Simulation summary

gaseous ZnCl2(NH3), name: amminedichlorozinc / binary-encounter-Bethe (BEB) theory on Hartree-Fock orbitals with an ωB97M-V threshold (remark: not checked against measurements) / peak electron-impact TICS: 12.3 Å² / position of the maximum in the electron ionisation cross-section: 74 eV
the aqueous cleavage of the Ga-As bond of Ga(OH)2(H2O)-AsH2 (a cluster model of GaAs) by acid hydrolysis with H3O⁺, 1 further explicit water, etchant at 1 mol/L, hydrolysis / r2SCAN-D4/SMD//B3LYP-D4 (remark: this method missed its lab check; the vibrations don't confirm a saddle; includes the metal's uptake of water; the metal may hold too few waters; with so few waters the separated reactants lie too high, so the etchant seems too reactive) / ΔG_TS2 relative to the free reactants (Ga-As breaking, T = 25 °C): 11.5 kJ/mol
2H-WSe2 (P6_3/mmc, No. 194), Cl–Cl defect pair (Cl_Se–Cl_Se), 2H polytype, at the measured lattice, charge 0, atom: Se with 3 W at 2.52 to 2.55 Å and 1 Cl at 3.24 Å, 3.2 Å from the defect / HSE06 ΔSCF on r2SCAN geometries (remark: such values missed their lab check, which had only other elements) / binding-energy shift of the Se 3d photoemission peak from its position in the defect-free material: 0.04 eV
amorphous indium-gallium oxide (1:5 In:Ga), Ga atom (neighbours O at 1.83 and 1.85 Å; H at 1.58 Å; nearest metal In at 3.11 Å; 1.58 Å from the defect) at an O vacancy holding one H (charge 0; as H on metal; the missing O was bonded to 3 Ga; nearest metals Ga at 1.8 Å, Ga at 2.1 Å, Ga at 2.3 Å, Ga at 3.2 Å and Ga at 3.3 Å) / LAK on r2SCAN geometries (remark: a learned potential made the glass; it may ionize in a larger cell; this form is never the stable one in HSE06) / s-projected atomic spin population (PAW sphere): 0.039 electrons / p-orbital spin population in the atom's PAW sphere: 0.068 electrons / net spin of d character in the atom's projector augmented-wave sphere: 0.011 electrons
an N vacancy near the interface of Si3N4 on the polar faces of GaN, 5.5 Å into the amorphous Si3N4 from interface 1, the Ga face, (0001), of GaN against Si3N4, at a site bonded to 3 Si / TASK (remark: one site in one model; includes a wider rearrangement of the stack; the defect moves or rebonds away from this site; not converged with the cell's size; the same calculation in HSE06 missed its lab check) / ε(+1/-1) − E_VBM, GaN: 2.20 eV
the gas-phase reaction ZrCl3(NHMe) → ZrHCl3 + HN=CH2 / r2SCAN-D4//PBE0-D3(BJ) (remark: not checked against measurements) / enthalpy change of the reaction at 298 K: 248.9 kJ/mol
ScAl3 (Pm-3m, No. 221), Al randomly substituted for Sc, concentration 12% on the scandium sublattice, 2.9 per 100 sites overall / PBEsol / typical dNN(Sc–Sc): 4.03 angstrom / typical nearest-neighbor distance from Sc to Al: 2.86 angstrom / typical dNN(Al–Al): 2.87 angstrom
the gas-phase dissociation HfCl(OMe) → Hf(OMe) + Cl / B2GP-PLYP-D3(BJ)//ωB97X-D3(BJ) (remark: not checked against measurements; the spin-orbit correction may lower a closed shell slightly too much) / dissociation energy at 0 K: 5.29 eV
L12 Al3Zr(111) under a thin melt-quenched SiO2 layer, layer areal density 39 atoms/nm², average of 2 samples, 116 Å² in-plane cell / LAK + Boltzmann transport (remark: the same calculation in r2SCAN missed its lab check on pure metals; a learned potential made the layer; a wider cell would probably scatter more) / diffusivity of surface scattering, 1 - p (0 if perfectly specular): 0.639 / dρ/d(1/t) per surface in the thick-film limit: 11.23 μΩ cm nm
single I-for-Ti substitution 4.6 Å deep in the Si/Ti-terminated C54-TiSi2(131) slab, unit cell with a < b < c / r2SCAN+rVV10 on rescaled rev-vdW-DF2 geometries (remark: the same calculation in rev-vdW-DF2 missed its lab check on pure metals; metastable, as a structure with a displaced host atom lies lower) / substitution energy of I for Ti (I referenced to gas-phase HI minus ½ H2, Ti to solid Ti): 6.82 eV
hydroxylated m-HfO2(-111) with terminal and bridging OH coverages of 2.3 and 2.3 nm⁻², surface O atom (bonded to 3 Hf, and to Hf of the adsorbate; 1.4 Å below the adsorbate-free surface's top heavy atom) beside the adsorbed product of the step O-H* + O-Hf(NMe2)3* → (O)2Hf(NMe2)2* + HNMe2 (earlier: Hf(NMe2)4 binds at O-H and loses NMe2 as HNMe2), surface coverage 0.76 nm⁻² / PBEsol ΔSCF on r2SCAN+rVV10 geometries (remark: its lab check passed, but had no case like this; the product may have lower forms) / O 1s core-electron binding energy (CEBE) from the adsorbate-free substrate's vacuum level on a scale anchored to one measured line: 534.94 eV / O 1s binding energy shift relative to the substrate peak: -0.40 eV
Ga2O3 (amorphous), O atom (bonded to 3 Ga; 3.32 Å from the defect) at an O vacancy (charge +2; the missing O was bonded to 3 Ga; nearest metals Ga at 2.2 Å, Ga at 2.4 Å, Ga at 2.7 Å, Ga at 3.4 Å and Ga at 3.5 Å) / HSE06 on r2SCAN geometries (remark: such values missed their lab check; a learned potential made the glass) / ¹⁷O NMR quadrupolar coupling parameter C_Q: 3.36 MHz
wurtzite ZnO (P6_3mc, No. 186), Al–N defect pair (Al_Zn–N_O), charge 0, Cs symmetry, local vibrational mode: the 7th highest of 9, in a phonon gap / r2SCAN / fractional contribution of the defect's aluminum atom to the kinetic energy of the mode: 0.31 / fractional contribution of the defect's nitrogen atom to the kinetic energy of the mode: 0.09 / proportion of the vibrational mode's kinetic energy carried by an O neighbour 1.81 Å away from the Al of the defect (greatest share of 3 such neighbours): 0.08 / kinetic energy fraction of the mode localized on a Zn neighbor at 1.95 Å from the defect N: 0.07 / squared amplitude of the normalised mass-weighted eigenvector on a Zn atom 1.94 Å from the defect N, larger of 2 such values: 0.07 / kinetic energy distribution (KED) fraction for the 2nd most contributing of 3 O atoms located 1.81 Å from the defect Al: 0.07
gaseous IrMeF3, name: trifluoro(methyl)iridium / ωB97X-D3(BJ) (remark: a ground state's spin is unsure) / zero-point energy: 1.168 eV / lowest harmonic vibrational frequency: 121 cm-1 / highest harmonic vibrational frequency: 3206 cm-1
H-precovered InN(0001), reaction Mg(C5H5)2(g) + H* → MgC5H5* + C5H6(g) (exchange with a surface group; the molecule's C atom bonds to the surface group's H atom, and the rest of the molecule stays on the surface) at a surface In atom, H adatoms at 0.75 per surface atom, 1.30 nm² cell / HSE06-D3(BJ)//r2SCAN+rVV10 (remark: not checked against measurements) / activation energy from an intermediate: 1.37 eV / relative energy of the transition state (zero = separated reactants): -0.19 eV / reverse reaction barrier measured from an intermediate: 1.01 eV / overall reaction barrier, maximum energy rise from any state to a subsequent state, including product desorption: 1.37 eV
monoclinic (P21/c) ZrO2 with N on 3.12% of the anion sites and H on 3.12% of the anion sites, σ = 0, Zr32O60N2H2 supercell / r2SCAN+rVV10 / mean Bader charge on Zr atoms: 2.66 e / mean Bader charge on O atoms: -1.34 e / mean Bader charge on N atoms: -1.69 e / mean Bader charge on H atoms: -0.63 e
polar orthorhombic (Pca21) HfO2 with Ba on 3.12% of the cation sites and compensating vacancies on 1.56% of the O sites, on a (001) polar-phase template at -2% epitaxial strain, in its own energetically favored orientation, one Hf31BaO63 quasirandom configuration / r2SCAN+rVV10 / effective number of nearest neighbors of Ba: 6.8 / average bond length of Ba: 2.591 angstrom / effective number of nearest neighbors of Hf: 6.6 / average bond length of Hf: 2.127 angstrom / effective number of nearest neighbors of O: 3.3 / average bond length of O: 2.127 angstrom
amorphous In-Ga-Zn-O (In:Ga:Zn = 4:1:1), O atom (bonded to 2 In and 2 Ga; 2.84 Å from the defect) at an O vacancy (charge +2; the missing O was bonded to 2 In and 1 Ga; nearest metals In at 2.1 Å, In at 2.2 Å, Ga at 2.2 Å, In at 3.2 Å and In at 3.9 Å) / r2SCAN (remark: such values missed their lab check; a learned potential made the glass) / ¹⁷O NMR quadrupolar coupling parameter C_Q: -3.06 MHz / electric field gradient asymmetry parameter: 0.79
N vacancy near the interface of Si3N4 on the polar faces of Al0.25Ga0.75N, 2.3 Å into amorphous Si3N4 from interface 2 (N face, (000-1), of Al0.25Ga0.75N), site bonded to 3 Si / HSE06 (remark: one site in one model; the defect moves or rebonds away from this site; this method missed its lab check) / isotropic HFCC (29Si) of the atom with the largest spin population, charge state 0: -814.8 MHz
the gas-phase dissociation CHF2Cl → CF2Cl + H / PBE0-D3(BJ)//ωB97X-D3(BJ) (remark: not checked against measurements) / dissociation energy at 0 K: 4.11 eV
gaseous GaH(NEtMe)⁺, singlet, cation of: (ethylmethylamido)hydridogallium / ωB97X-D3(BJ) / zero-point energy: 3.208 eV
Cu (Fm-3m, No. 225), Al_Cu-B_i pair, 108-site supercell, pair separation 3.17 Å, 3 common host neighbors, B coordinated by 6 Cu / r2SCAN / excess relaxation volume of the pair over the two separated defects combined: 0.1 Å3 / largest displacement among the host lattice atoms: 0.17 angstrom / net Bader charge of aluminum: 1.74 e / shortest aluminum-copper distance: 2.53 angstrom / offset Δr(Al) from the lattice site: 0.04 angstrom / net Bader charge of boron: -0.26 e
bond-switching model of amorphous SiO2 at normal density, one triplet O2 molecule, at the minimum-energy site of one simulation cell, centre 3.02 Å from the closest atom of the guest-free glass, closest contact O···O = 3.02 Å / r2SCAN on r2SCAN+rVV10 geometries (remark: not checked against measurements; the glass is a bond-switching model; the search can miss sites where the gas takes an electron or reacts) / E(host + dissolved gas) − E(host) − E(free gas): -0.09 eV
amorphous indium-gallium oxide (1:2 In:Ga), H atom (neighbours Ga at 1.55 Å (which has 4 O); nearest O at 2.35 and 2.65 Å) at interstitial H (charge -1; as H on metal; nearest metals Ga at 1.5 Å, Ga at 2.2 Å, Ga at 2.8 Å, Ga at 3.1 Å and Ga at 3.7 Å) / r2SCAN (remark: such values missed their lab check, which had only other elements; a learned potential made the glass; usually not the lowest form at this charge; includes a lasting rearrangement of the glass) / ²H quadrupole coupling constant C_Q: 0.087 MHz / electric field gradient asymmetry parameter: 0.06
an adlayer of CH3C on Rh(111), 1.01 nm² cell / optB88-vdW//rev-vdW-DF2 / mean reaction energy per adsorbate for forming the adlayer from CH4(g) and H2(g), at 8.9 nm⁻²: 1.24 eV / mean reaction energy per adsorbate for forming the adlayer from CH4(g) and H2(g), at 9.9 nm⁻²: 1.45 eV
interstitial O atom in the vicinity of the a-Al2O3/a-InGaZnO4 interface, d = 2.3 Å from interface 1 into a-InGaZnO4, bonding: 2 O (q = +2), 2 Ga + 1 Zn (q = -2), EF = VBM of a-InGaZnO4, reference: molecular O2 / HSE06 (remark: one site in one model; includes a wider rearrangement of the stack; not checked against measurements) / E^f (q = +2): -1.16 eV
the gas-phase reaction [Ga(OiPr)]2 → 2 Ga(OiPr) / ωB97M-V//PBE0-D3(BJ) (remark: not checked against measurements) / ΔH_diss(298 K): 123.3 kJ/mol / ΔG_rxn at 298 K and 1 bar: 63 kJ/mol / ΔG_rxn at 500 K and 1 bar: 21 kJ/mol / ΔG_rxn at 700 K and 1 bar: -20 kJ/mol
amorphous In-Ga-Zn-O (In:Ga:Zn = 3:1:2), O atom (bonded to 2 In and 1 Ga; 3.02 Å from the defect) at interstitial H (charge -1; as a hydroxyl; nearest metals Zn at 2.3 Å, In at 2.4 Å, In at 2.7 Å, In at 2.8 Å and In at 3.0 Å) / r2SCAN (remark: not checked against measurements; a learned potential made the glass; metals trap two of the electrons, and in HSE06 such forms are almost never as stable as charge +1; includes a lasting rearrangement of the glass; without the cell's charged background, about 0.2 eV higher per unit of positive charge; with the core hole its sign may differ) / O 1s binding energy shift without final-state effects, relative to the O average in the defect-free film: -0.11 eV / change in the atom's initial-state O 1s binding energy on introducing the defect: 0.07 eV
CoF + O⁺ + 2e⁻ channel in the electron ionization of gas-phase CoOF / ωB97M-V//ωB97X-D3(BJ) (remark: not checked against measurements; a ground state's spin is unsure; spin-contaminated) / thermodynamic threshold (T = 0 K): 17.90 eV
the aqueous cleavage of the Si-O bond of Si(OH)3-OSi(OH)3 (a cluster model of SiO2) by acid hydrolysis with H3O⁺, no further explicit waters, etchant at 1 mol/L, associative path / ωB97M-V/SMD//B3LYP-D4 (remark: this method missed its lab check; with so few waters the separated reactants lie too high, so the etchant seems too reactive) / Gibbs free energy of the reactant complex relative to the separated reactants at 25 °C: -15.1 kJ/mol / ΔG of TS1 for Si-O bond formation at 25 °C with respect to the separate reactants: 72.7 kJ/mol / Gibbs free energy change for forming the intermediate adduct from the separated reactants at 25 °C: 49.0 kJ/mol / ΔG_TS2 relative to the free reactants (Si-O breaking, T = 25 °C): 60.0 kJ/mol / Gibbs free energy change from the separated reactants to the product complex at 25 °C: 29.4 kJ/mol
Zn12Lu (I4/mmm, No. 139), r2SCAN-relaxed structure / r2SCAN + Boltzmann transport with a constant mean free path (remark: this method missed its lab check; the mean Hall coefficient's sign depends on the scattering that is assumed; the bands' parts of the mean Hall coefficient nearly cancel, so unequal scattering could change even its sign) / ordinary Hall effect (OHE) coefficient in a weak a-axis magnetic field at 295 K (negative for electrons): -0.671 ×10⁻¹⁰ m³/C / low-field ordinary Hall coefficient RH at 295 K for B ∥ c: 4.34 ×10⁻¹⁰ m³/C / directional mean of the ordinary Hall coefficient for ωcτ ≪ 1 at 295 K (RH < 0 for electrons): 1.00 ×10⁻¹⁰ m³/C
F at the 52.2° Σ75 (3 -4 0)/(2 -11 10) asymmetric GB in bcc Mo, putative ground state, 1.34 solutes/nm² / PBEsol + Landauer transport (remark: the same calculation in r2SCAN missed its lab check on pure metals' clean boundaries) / ΔRA relative to the clean boundary: 0.078 fΩ m² / RA: 0.984 fΩ m² / mean electron reflection probability for incidence from the (3 -4 0) grain: 54.8 % / mean electron reflection probability for incidence from the (2 -11 10) grain: 54.1 % / G/A (Landauer): 0.5536 ×10¹⁵ S/m²